* gaseous InO(OH), name: hydroxooxoindium: ωB97M-V without VV10//ωB97X-D3(BJ) dipole moment 4.43 D
* gaseous HfCl4(OMe2), name: tetrachloro(dimethyl ether)hafnium: ωB97M-V without VV10//ωB97X-D3(BJ) dipole moment 5.88 D
* isolated system of one neutral manganese atom and one neutral xenon atom, lowest electronic state located, positive if the negative end points away from Xe: scalar-relativistic r2SCAN dipole moment at a separation of 0.7 Å -1.50 D, dipole moment at a separation of 0.8 Å 0.47 D, dipole moment at a separation of 0.9 Å 0.61 D, dipole moment at a separation of 1 Å 0.66 D, dipole moment at a separation of 1.1 Å 0.69 D, dipole moment at a separation of 1.2 Å 0.05 D
* isolated system of one neutral bromine atom and one neutral rubidium atom, lowest electronic state located, positive if the negative end points away from Rb: scalar-relativistic r2SCAN dipole moment at a separation of 0.7 Å 1.11 D, dipole moment at a separation of 0.8 Å 1.16 D, dipole moment at a separation of 0.9 Å 1.15 D, dipole moment at a separation of 1 Å 1.08 D, dipole moment at a separation of 1.1 Å 0.07 D, dipole moment at a separation of 1.2 Å 0.24 D
* gaseous ZnCl(NiPr2): PBE0-D3(BJ) dipole moment 2.90 D, orbital energy of the HOMO -6.06 eV, calculated HOMO-LUMO separation 5.51 eV, zero-point vibrational energy (ZPVE) 512.2 kJ/mol, S° at T = 298 K 470 J/(mol K), harmonic frequency of the strongest IR band 3128 cm-1
* an isolated pair of neutral Ti and Cu atoms, lowest electronic state found, positive if the Cu end is positive: scalar-relativistic r2SCAN dipole moment at a separation of 1.8 Å -1.63 D, dipole moment at a separation of 2 Å -1.55 D
* gaseous CH3Br: PBE0-D3(BJ) electric dipole moment 1.84 D, E(HOMO) -7.93 eV, calculated HOMO/LUMO gap, ΔE(H-L) 7.49 eV, zero-point vibrational energy (ZPVE) 97.7 kJ/mol, standard-state entropy at 298 K 246 J/(mol K)
* gaseous Hf(CH3)(NH2)Cp2: ωB97X-D3(BJ) dipole moment 1.61 D
* isolated system of one neutral neon atom and one neutral calcium atom, lowest electronic state located, positive if the negative end points away from Ca: scalar-relativistic r2SCAN dipole moment at a separation of 2.6 Å -1.61 D, dipole moment at a separation of 2.8 Å -1.35 D, dipole moment at a separation of 3 Å -1.09 D, dipole moment at a separation of 3.25 Å -0.78 D, dipole moment at a separation of 3.5 Å -0.52 D
* gaseous [BCl2(NMe2)]2: PBE0-D3(BJ) dipole moment 1.53 D, orbital energy of the HOMO -8.16 eV, calculated HOMO-LUMO separation 7.84 eV, zero-point vibrational energy (ZPVE) 488.3 kJ/mol, S° at T = 298 K 472 J/(mol K), harmonic frequency of the strongest IR band 836 cm-1
* gaseous TeH(OMe), name: hydrido(methoxo)tellurium: ωB97M-V without VV10//ωB97X-D3(BJ) dipole moment 1.26 D
* gaseous CuCl(C2H4): PBE0-D3(BJ) dipole moment 5.90 D, orbital energy of the HOMO -7.40 eV, calculated HOMO-LUMO separation 5.39 eV, zero-point vibrational energy (ZPVE) 143.8 kJ/mol, S° at T = 298 K 315 J/(mol K), harmonic frequency of the strongest IR band 333 cm-1
* gaseous triplet CuH(SiH3)(hfac), hfac: hexafluoroacetylacetonate: ωB97X-D3(BJ) (remark: a species has a lower, rearranged form; a species is a high-lying triplet, not what would really form) dipole moment 2.60 D
* gaseous IrCl(OH), name: chloro(hydroxo)iridium: ωB97M-V without VV10//ωB97X-D3(BJ) dipole moment 1.86 D
* isolated system of one neutral technetium atom and one neutral gold atom, lowest electronic state located, positive if the negative end points away from Au: scalar-relativistic r2SCAN dipole moment at a separation of 1.5 Å -0.78 D, dipole moment at a separation of 1.6 Å -0.33 D, dipole moment at a separation of 1.8 Å -0.40 D, dipole moment at a separation of 2 Å -0.68 D, dipole moment at a separation of 2.2 Å -1.17 D
* gaseous CS2, name: carbon disulfide: ωB97M-V without VV10//ωB97X-D3(BJ) dipole moment 0.00 D
* isolated system of one neutral germanium atom and one neutral antimony atom, lowest electronic state located, positive if the negative end points away from Sb: scalar-relativistic r2SCAN dipole moment at a separation of 1.3 Å 0.41 D, dipole moment at a separation of 1.4 Å 0.34 D, dipole moment at a separation of 1.5 Å 0.27 D, dipole moment at a separation of 1.6 Å 0.21 D, dipole moment at a separation of 1.8 Å 0.07 D, dipole moment at a separation of 2 Å -0.07 D
* gaseous Ir(cyclo[C(CH2CH2)CHCHCHCH])(cod), cod: 1,5-cyclooctadiene: ωB97X-D3(BJ) dipole moment 1.15 D
* isolated system of one neutral magnesium atom and one neutral antimony atom, lowest electronic state located, positive if the negative end points away from Sb: scalar-relativistic r2SCAN dipole moment at a separation of 1.2 Å -1.78 D, dipole moment at a separation of 1.3 Å -2.08 D, dipole moment at a separation of 1.4 Å -2.42 D, dipole moment at a separation of 1.5 Å -2.81 D, dipole moment at a separation of 1.6 Å -2.41 D, dipole moment at a separation of 1.8 Å -3.30 D
* gaseous YBr2(NH2), name: amidodibromoyttrium: ωB97M-V without VV10//ωB97X-D3(BJ) dipole moment 2.64 D
* isolated system of one neutral nitrogen atom and one neutral rubidium atom, lowest electronic state located, positive if the negative end points away from Rb: scalar-relativistic r2SCAN dipole moment at a separation of 1 Å 1.91 D, dipole moment at a separation of 1.1 Å 2.89 D, dipole moment at a separation of 1.2 Å 3.69 D, dipole moment at a separation of 1.3 Å 4.31 D, dipole moment at a separation of 1.4 Å 4.79 D, dipole moment at a separation of 1.5 Å 5.20 D
* isolated system of one neutral silicon atom and one neutral scandium atom, lowest electronic state located, positive if the negative end points away from Sc: scalar-relativistic r2SCAN dipole moment at a separation of 1 Å 3.44 D, dipole moment at a separation of 1.1 Å 3.73 D, dipole moment at a separation of 1.2 Å 2.11 D, dipole moment at a separation of 1.3 Å 2.13 D, dipole moment at a separation of 1.4 Å 1.90 D, dipole moment at a separation of 1.5 Å 1.19 D
* isolated system of one neutral phosphorus atom and one neutral mercury atom, lowest electronic state located, positive if the negative end points away from Hg: scalar-relativistic r2SCAN dipole moment at a separation of 2 Å 2.78 D, dipole moment at a separation of 2.2 Å 0.15 D, dipole moment at a separation of 2.4 Å 0.28 D, dipole moment at a separation of 2.6 Å 0.36 D
* gaseous SFBr, name: bromofluorosulfur: ωB97M-V without VV10//ωB97X-D3(BJ) dipole moment 0.86 D